At the PBEsol on HSE06 geometries level, the S–Zr complex (SN–ZrAl) in AlN (charge -1, spin 1/2, about C1 symmetry, nucleus: Al with 4 N at 1.86 to 1.96 Å, 2.68 Å from the atom with the most spin) (remark: the ground state is unsure; the isotropic part lacks core polarization) shows an isotropic ²⁷Al hyperfine coupling a of 0.74 MHz and an axial ²⁷Al hyperfine coupling b (A∥ = a + 2b) of 2.63 MHz.
At the DD-PBE0 on HSE06 geometries level, Ag on Al's site in α-Al2O3 (R-3c) (charge +1, spin 1/2, about C1 symmetry, nucleus: Al with 6 O at 1.82 to 1.99 Å, 2.85 Å from the atom with the most spin) (remark: the isotropic part lacks core polarization) shows an isotropic ²⁷Al hyperfine coupling a of -7.48 MHz and an axial ²⁷Al hyperfine coupling b (A∥ = a + 2b) of 0.41 MHz.